Computed values

## Ca6 Ge1 Sr1 [P4/mmm], constrained to the SrCa₆Pb lattice
DFT-PBEsol results
average nearest-neighbor distance: 3.536 Å
mean bond length between the Ge site and its 12 nearest neighbours: 3.558 Å